{"compound": "B2Al2P3As", "space_group": "P3m1", "method": "PET-OMat-S (machine-learned potential)", "frequency of the lowest Γ-point optical mode (negative values denote imaginary frequencies) [cm⁻¹]": 89.91}
{"compound": "WFe2Ni", "space_group": "P4/mmm", "method": "AM05", "net magnetic moment μ [μ_B/atom]": 0.45}
{"compound": "InScAl6N8", "space_group": "P3m1", "method": "evGW0@r2SCAN", "calculated Eg (direct) [eV]": 2.805}
{"compound": "GaVO4 (gallium orthovanadate)", "space_group": "I-4", "method": "DFT-PBEsol", "remark": "doubtful", "directionally averaged hole effective mass (harmonic mean) [m₀]": 4.444, "VRH Poisson's ratio": 0.152}
{"compound": "ZrHf2SSe5", "space_group": "P3m1", "method": "rVV10", "remark": "without LO-TO splitting", "highest phonon wavenumber at q = 0 (without LO–TO splitting) [cm⁻¹]": 300}
{"compound": "HfOsIrAl", "space_group": "F-43m", "method": "vdW-DF", "calculated Eg (direct) [eV]": 0.262}
{"compound": "NbNi2Si2", "space_group": "I4/mmm", "method": "DFT-HSE06", "remark": "without LO-TO splitting", "highest phonon wavenumber at q = 0 (without LO–TO splitting) [cm⁻¹]": 552}
{"compound": "Ge5SnS5Te", "space_group": "P3m1", "method": "DFT-r2SCAN", "remark": "doubtful: it relaxed to a cell whose proportions differ from the given one's by over 8%", "formation enthalpy [eV per atom]": -0.15}
{"compound": "W3Ta", "space_group": "Ama2", "method": "SevenNet-l3i5 (machine-learned potential)", "frequency of the lowest Γ-point optical mode (negative values denote imaginary frequencies) [cm⁻¹]": 82.55}
{"compound": "Mg6GeO8", "space_group": "Fm-3m", "system": "3 GPa", "method": "DFT-HSE06", "calculated Eg (direct) [eV]": 6.349}
{"compound": "TiAuZnGa", "space_group": "Pmmm", "method": "RPA@r2SCAN", "formation enthalpy [eV per atom]": -0.35}
{"compound": "NiSn", "space_group": "P63/mmc", "system": "with the lattice vectors of IrSn", "method": "BEEF-vdW", "density of states within about 0.2 eV of the Fermi energy [states/eV per atom]": 0.726, "highest spin magnetic moment among all atomic sites [μB]": 0.000}
{"compound": "La2Cu", "space_group": "P-3m1", "method": "DFT-PBEsol", "remark": "without LO-TO splitting", "highest phonon wavenumber at q = 0 (without LO–TO splitting) [cm⁻¹]": 142}
{"compound": "BePbSb2", "space_group": "I-42d", "system": "biaxially strained by +2% in the (100) plane", "method": "DFT-HSE06", "density of states within about 0.2 eV of the Fermi energy [states/eV per atom]": 0.037, "strain energy per atom [meV/atom]": 5.522, "mean in-plane stress σ∥ (positive = tensile) [GPa]": 1.497}
{"compound": "ScZrIn6", "space_group": "P4/mmm", "method": "DFT-r2SCAN", "mass density [g/cc]": 7.620, "⟨dNN⟩ [Å]": 3.162, "cell parameter a [Å]": 6.345, "c [Å]": 4.466, "average Sc-site bond length (12 nearest neighbors) [Å]": 3.164}
{"compound": "MgSe (magnesium selenide)", "space_group": "P42/mnm", "system": "1.5 GPa", "method": "DFT-HSE06", "relative change in volume ΔV/V0 [%]": -3.196}
{"compound": "NaAg2ScCl6", "space_group": "R-3", "system": "uniaxially strained by +1% along [1-100]", "method": "DFT-r2SCAN", "remark": "without LO-TO splitting", "highest phonon wavenumber at q = 0 (without LO–TO splitting) [cm⁻¹]": 284}
{"compound": "CdPbF6", "space_group": "R-3", "method": "DFT-HSE06", "calculated Eg (direct) [eV]": 4.306}
{"compound": "alpha-Bi2SeO5", "space_group": "Aem2", "system": "biaxially strained by +0.8% in the (100) plane", "method": "PET-OMat-S+D3(BJ) (machine-learned potential)", "strain energy per atom [meV/atom]": 0.711, "mean in-plane stress σ∥ (positive = tensile) [GPa]": 0.881}
{"compound": "phi-AgIn2", "method": "DFT (LDA)", "formation enthalpy [eV per atom]": -0.07}
{"compound": "CsPbIrH6", "space_group": "P3m1", "method": "DFT-PBEsol", "c33 [GPa]": 26.64, "c44 [GPa]": 7.29, "VRH Poisson's ratio": 0.277, "vL (polycrystal) [km s⁻¹]": 2.291, "polycrystalline shear wave velocity [km s⁻¹]": 1.272, "θD^el [K]": 170.9}
{"compound": "CuSn5", "space_group": "Cmmm", "system": "on the lattice of AgSn5", "method": "DFT-PBEsol", "density of states within about 0.2 eV of the Fermi energy [states/eV per atom]": 0.520}
{"compound": "TlScCl2F4", "space_group": "C2/m", "method": "DFT-r2SCAN", "static dielectric constant ε0": 9.9}
{"compound": "W2CoRh", "space_group": "Pmm2", "method": "r2SCAN+rVV10", "cell volume per atom [Å^3/atom]": 13.7}
{"compound": "BaWO4 (barium tungsten oxide)", "space_group": "I41/amd", "method": "DFT-r2SCAN", "frequency of the lowest Γ-point optical mode (negative values denote imaginary frequencies) [cm⁻¹]": 56.51, "average electronic part of the relative permittivity": 2.898, "n∞ (orientational average)": 1.702, "birefringence Δn (ne − no)": 0.100, "measured": "BaWO4 (tetragonal, I41/a): refractive index 1.84 (at 1064 nm)"}
{"compound": "ZnHfF6", "space_group": "R-3", "system": "with the lattice vectors of ZnTiF6", "method": "DD-r2SCANH+SOC", "calculated energy band gap [eV]": 12.17}
{"compound": "CsPb2F5", "space_group": "I4/mmm", "system": "uniaxially strained by +1.6% along [100]", "method": "v2-sregTM", "calculated energy band gap [eV]": 3.73}
{"compound": "MoNi", "space_group": "Pmma", "method": "DFT-r2SCAN", "cell volume per atom [Å^3/atom]": 12.9}
{"compound": "SrCa5O6", "space_group": "C2/m", "method": "r2SCAN+rVV10", "formation enthalpy [eV per atom]": -3.22}
{"compound": "InGeTe2", "space_group": "R-3m", "method": "rev-vdW-DF2", "calculated energy band gap [eV]": 0.00}
{"compound": "BaSeSO6", "space_group": "R3", "method": "HSE06+D3(BJ)", "calculated energy band gap [eV]": 5.53}
{"compound": "SrSe3", "space_group": "Pc", "method": "PET-OMAD-S (machine-learned potential)", "cell volume per atom [Å^3/atom]": 27.2}